DFT results

At the r2SCAN+rVV10 on r2SCAN geometries level, an extra rhodium atom in a bond-switched, ordinary-density glassy SiO2 model (q = 0, mean over supercells) (remark: not checked against measurements; the glass is a bond-switching model) shows a barrier to migrate 10 Å from its lowest site of 1.23 eV.

According to DD-PBE0 on r2SCAN geometries, amorphous In2O3 with one added Sn atom (q = +4, mean over supercells) (remark: not checked against measurements; a learned potential made the glass; a lower path may be missing) has a barrier to migrate 10 Å from its lowest site of 3.47 eV.

According to DD-PBE0 on r2SCAN geometries, amorphous In2O3 with one added Ag atom (q = +1, mean over supercells) (remark: not checked against measurements; a learned potential made the glass; a lower path may be missing) has a barrier to migrate 10 Å from its lowest site of 1.77 eV.

According to DD-PBE0 on r2SCAN geometries, amorphous Ta3N5 with one added Rh atom (q = +3, mean over supercells) (remark: not checked against measurements; a learned potential made the glass; charge or spin leaves the guest in some cells; a lower path may be missing) has a barrier to migrate 10 Å from its lowest site of 2.79 eV.